Simulation summary

harmonic transition-state theory on rev-vdW-DF2 gives Ru(C2H4)Cl3* → RuCl3* + C2H4* on Al/Ru-terminated RuAl(110) (remark: this method missed its lab check on barriers) a log10 of the forward rate constant in s⁻¹ at 200 °C of 11.5, a log10 of the forward rate constant in s⁻¹ at 300 °C of 11.7, a log10 of the forward rate constant in s⁻¹ at 400 °C of 11.9 and a log10 of the site-normalized backward rate constant in s⁻¹ at unit coverages, 300 °C of 11.9.

harmonic transition-state theory on rev-vdW-DF2 gives Co(CH2CHCH2)(a) → Co(CH2CHCH)(a) + H(a) on CoSi2(110)-Co/Si (remark: this method missed its lab check on barriers; the surface itself rearranges) a log10 of the forward rate constant in s⁻¹ at 200 °C of 6.6, a log10 of the forward rate constant in s⁻¹ at 300 °C of 7.7, a log10 of the forward rate constant in s⁻¹ at 400 °C of 8.5 and a log10 of the site-normalized backward rate constant in s⁻¹ at unit coverages, 300 °C of 8.5.